Computed values

Task: estimate the HSE06 result for AuIn₂La₃ in P4/mmm, no. 123.
Answer: mean atomic volume 29.6 Å³ per atom

Task: estimate the r2SCAN result for CoSi₂WZr in I4̄m2, no. 119.
Answer: lowest optical-branch frequency at the BZ center (negative for an imaginary mode) 123.0 1/cm